formula, case, method, remark, "log10 of the rate of crossing the barrier in s⁻¹ (from the gas at 1 Torr, per free site, 25 °C)", "log10 of the rate of crossing the barrier in s⁻¹ (from the gas at 1 Torr, per free site, 250 °C)", "log10 of the rate of crossing the barrier in s⁻¹ (from the gas at 1 Torr, per free site, 600 °C)"
silicon (100)-(2×1) with a single fluorine on each dimer atom, "etch step F2(g) → F (on a further Si and a further Si) + F (on the site's own Si), with the surface's Si-Si parted (the first reaction of F2 near the Si-Si back bond of (*Si)2SiF2; once the site has reacted with 1 F2), surface unit cell of 1.18 nm²", transition-state theory on RPBE//r2SCAN+rVV10, r2SCAN+rVV10 missed its lab check on barriers; another bond may react more easily; the saddle may be that of another motion, -2.7, -0.2, 1.3